Simulation summary

- orthorhombic SnTeSe in Pnma: r2SCAN+rVV10 absorption of a small sphere in water (400 to 700 nm) 14 μm²/μm³, absorption of a small sphere in water (700 to 1350 nm) 4.3 μm²/μm³
- tetragonal IrNb$_8$ in I4/mmm: r2SCAN meta-GGA absorption of a small sphere in water (400 to 700 nm) 12 μm²/μm³, absorption of a small sphere in water (700 to 1350 nm) 3.2 μm²/μm³
- tetragonal Al$_4$Au$_8$Y in I4/mmm: r2SCAN meta-GGA absorption of a small sphere in water (400 to 700 nm) 19 μm²/μm³, absorption of a small sphere in water (700 to 1350 nm) 3.6 μm²/μm³
- tetragonal Ir$_8$Cr in I4/mmm: r2SCAN meta-GGA absorption of a small sphere in water (400 to 700 nm) 7.2 μm²/μm³, absorption of a small sphere in water (700 to 1350 nm) 2.5 μm²/μm³